First-principles data

monoclinic Mo$_2$W$_2$Ta (C2/m) by r2SCAN → density of states within about 0.2 eV of the Fermi level 0.410 states/eV per atom